According to B2GP-PLYP-D3(BJ)//ωB97X-D3(BJ), gaseous RuCl3(NH2) (name: amidotrichlororuthenium) has a ΔE_elec(triplet − singlet) of 0.31 eV.
At the ωB97M-V//ωB97X-D3(BJ) level, gaseous Mo(OMe)4 (name: tetramethoxomolybdenum) (remark: a ground state's spin is unsure) shows a ΔE_elec(triplet − singlet) of 0.03 eV.
At the ωB97M-V//ωB97X-D3(BJ) level, gaseous Mo(NtBu)2Cl⁻ (singlet, anion of: bis(tert-butylimido)chloromolybdenum) shows a ΔE_elec(triplet − singlet) of 0.25 eV.
At the r²SCAN-D4//ωB97X-D3(BJ) level, gaseous Mo(C4H6)(CO) (name: (butadiene)(carbonyl)molybdenum) shows a ΔE_elec(triplet − singlet) of 0.23 eV.
According to r²SCAN-D4//ωB97X-D3(BJ), gaseous Co(NO) (name: nitrosylcobalt) (remark: the triplet is spin-contaminated, so the true gap may differ much; a ground state's spin is unsure; lacks the spin-orbit correction) has a ΔE_elec(triplet − singlet) of -0.15 eV.
According to PBE0-D3(BJ)//ωB97X-D3(BJ), gaseous Ta(SH)4⁻ (singlet, anion of: tetrakis(sulfanyl)tantalum) (remark: a ground state's spin is unsure) has a ΔE_elec(triplet − singlet) of 0.07 eV.
At the ωB97M-V//ωB97X-D3(BJ) level, gaseous TeOF⁻ (singlet, anion of: fluorooxotellurium) shows a ΔE_elec(triplet − singlet) of 0.49 eV.
According to r²SCAN-D4//ωB97X-D3(BJ), gaseous Hf(MeCp)(NMe2)2⁻ (singlet, anion of: bis(dimethylamido)(methylcyclopentadienyl)hafnium) (remark: more diffuse functions might bind the anion more) has a ΔE_elec(triplet − singlet) of 0.25 eV.
At the r²SCAN-D4//ωB97X-D3(BJ) level, gaseous IrO2I2⁻ (singlet, anion of: diiododioxoiridium) shows a ΔE_elec(triplet − singlet) of 0.64 eV.
According to B2GP-PLYP-D3(BJ)//ωB97X-D3(BJ), gaseous Rh(Me-amd)2⁺ (singlet, cation of: bis(N,N'-dimethylacetamidinato)rhodium) (remark: a ground state's spin is unsure) has a ΔE_elec(triplet − singlet) of 0.23 eV.
At the B2GP-PLYP-D3(BJ)//ωB97X-D3(BJ) level, gaseous TaCl3(OH)⁻ (singlet, anion of: trichloro(hydroxo)tantalum) shows a ΔE_elec(triplet − singlet) of 0.17 eV.
According to PBE0-D3(BJ)//ωB97X-D3(BJ), gaseous Rh(OMe)3 (name: trimethoxorhodium) has a ΔE_elec(triplet − singlet) of 0.33 eV.
According to ωB97M-V//ωB97X-D3(BJ), gaseous Rh(O2CH)2⁻ (singlet, anion of: bis(formato)rhodium) has a ΔE_elec(triplet − singlet) of 0.20 eV.
At the r²SCAN-D4//ωB97X-D3(BJ) level, gaseous Zr(MeCp)2Me⁻ (singlet, anion of: methylbis(methylcyclopentadienyl)zirconium) (remark: a ground state's spin is unsure) shows a ΔE_elec(triplet − singlet) of 0.00 eV.
According to r²SCAN-D4//ωB97X-D3(BJ), gaseous LaI2⁻ (singlet, anion of: lanthanum diiodide) has a ΔE_elec(triplet − singlet) of 0.06 eV.
At the B2GP-PLYP-D3(BJ)//ωB97X-D3(BJ) level, gaseous SeOF⁻ (singlet, anion of: fluorooxoselenium) shows a ΔE_elec(triplet − singlet) of 0.26 eV.
At the r²SCAN-D4//ωB97X-D3(BJ) level, gaseous Zr(NMe2)2 (name: bis(dimethylamido)zirconium) (remark: a ground state's spin is unsure) shows a ΔE_elec(triplet − singlet) of -0.03 eV.
According to r²SCAN-D4//ωB97X-D3(BJ), gaseous OsO (name: osmium monoxide) (remark: a ground state's spin is unsure; lacks the spin-orbit correction) has a ΔE_elec(triplet − singlet) of 0.08 eV and an Eel(S = 2) − Eel(S = 0) of -0.05 eV.
At the B2GP-PLYP-D3(BJ)//ωB97X-D3(BJ) level, gaseous SbCl2⁻ (singlet, anion of: antimony dichloride) (remark: a ground state's spin is unsure) shows a ΔE_elec(triplet − singlet) of 0.00 eV.
At the PBE0-D3(BJ)//ωB97X-D3(BJ) level, gaseous RuCl3Br (name: bromotrichlororuthenium) (remark: a ground state's spin is unsure) shows a ΔE_elec(triplet − singlet) of 0.19 eV and an Eel(S = 2) − Eel(S = 0) of 0.09 eV.
According to ωB97M-V//ωB97X-D3(BJ), gaseous NbO(OMe)2⁻ (singlet, anion of: dimethoxooxoniobium) has a ΔE_elec(triplet − singlet) of 0.45 eV.
At the r²SCAN-D4//ωB97X-D3(BJ) level, gaseous HfCpF (name: (cyclopentadienyl)fluorohafnium) shows a ΔE_elec(triplet − singlet) of -0.01 eV.
At the PBE0-D3(BJ)//ωB97X-D3(BJ) level, gaseous RhCl2(NH2) (name: amidodichlororhodium) (remark: a ground state's spin is unsure) shows a ΔE_elec(triplet − singlet) of 0.02 eV.
At the PBE0-D3(BJ)//ωB97X-D3(BJ) level, gaseous MoCpH(CO)2 (name: dicarbonyl(cyclopentadienyl)hydridomolybdenum) (remark: a ground state's spin is unsure) shows a ΔE_elec(triplet − singlet) of 0.19 eV.
According to ωB97M-V//ωB97X-D3(BJ), gaseous Mo(EtCp)(CO)2⁺ (singlet, rearranged, cation of: dicarbonyl(ethylcyclopentadienyl)molybdenum) (remark: a ground state's spin is unsure) has a ΔE_elec(triplet − singlet) of 0.02 eV.
According to PBE0-D3(BJ)//ωB97X-D3(BJ), gaseous Hf(OH)⁺ (singlet, cation of: hydroxohafnium) has a ΔE_elec(triplet − singlet) of 0.25 eV.
At the PBE0-D3(BJ)//ωB97X-D3(BJ) level, gaseous MoCl5(NHMe2)⁺ (singlet, cation of: pentachloro(dimethylamine)molybdenum) (remark: a ground state's spin is unsure) shows a ΔE_elec(triplet − singlet) of 0.22 eV.
At the PBE0-D3(BJ)//ωB97X-D3(BJ) level, gaseous HfMe⁺ (singlet, cation of: methylhafnium) shows a ΔE_elec(triplet − singlet) of 0.17 eV.
According to r²SCAN-D4//ωB97X-D3(BJ), gaseous ZrF(NMe2)2⁻ (singlet, anion of: bis(dimethylamido)fluorozirconium) has a ΔE_elec(triplet − singlet) of 0.38 eV.
At the ωB97M-V//ωB97X-D3(BJ) level, gaseous RuH(CO)2⁻ (singlet, anion of: dicarbonylhydridoruthenium) shows a ΔE_elec(triplet − singlet) of 0.46 eV.
At the ωB97M-V//ωB97X-D3(BJ) level, gaseous MoBr2(CO)3 (name: dibromotricarbonylmolybdenum) (remark: a ground state's spin is unsure) shows a ΔE_elec(triplet − singlet) of -0.08 eV.
According to ωB97M-V//ωB97X-D3(BJ), gaseous HfCp⁺ (singlet, cation of: (cyclopentadienyl)hafnium) (remark: a ground state's spin is unsure; spin-contaminated) has a ΔE_elec(triplet − singlet) of 0.14 eV.